Simulation summary

formula & symmetry & functional & total (electronic + ionic) dielectric constant & lab value \\
\hline
Mn2(HPO3)F2 & Pnma & r2SCAN+U and HSE06 & 7 & - \\
LiDyO$_2$ & P2$_1$/c & r²SCAN & 12 & - \\
CaMn$_2$Sb$_2$ & P$\bar{3}$m1 & r2SCAN+rVV10 and HSE06 & 14 & - \\
molybdenum(IV) telluride (MoTe$_2$) & P$\bar{6}$m2 & r2SCAN and r2SCAN+rVV10 & 16 & MoTe2 (2H, P63/mmc): static permittivity 22.3 (in the basal plane, infrared reflectivity) \\
MnCr$_2$Se$_2$S$_2$ & F$\bar{4}$3m & r2SCAN and HSE06 & 11 & - \\
AgMgPO$_4$ & I$\bar{4}$ & r²SCAN & 6 & - \\
GeF2 & P212121 & r2SCAN and r2SCAN+rVV10 & 18 & - \\
Sr2CaAlO4F & Fmmm & r²SCAN & 16 & - \\
Hg3O2Cl2 & P21/c & r²SCAN & 15 & - \\
tantalum(IV) oxide (TaO$_2$) & I4$_1$/a & r²SCAN & 30 & - \\
RhAsO$_4$ & I4$_1$md & r²SCAN & 25 & - \\
BaAu$_2$SnS$_4$ & C222$_1$ & r2SCAN and r2SCAN+rVV10 & 12 & - \\